Computed values

| Compound | Case | Method | Remark | C_Q(¹⁷O) [MHz] | η$_{Q}$ |
|---|---|---|---|---|---|
| a-InGaZnO$_{4}$ (cooling rate 3 K/ps) | O atom (bonded to 1 In, 1 Ga and 2 Zn at 1.85 to 2.42 Å), defect-free, quenched sample 3 | r2SCAN | such values missed their lab check; a learned potential made the glass; the sign means little, as η is near 1 | -2.49 | 0.91 |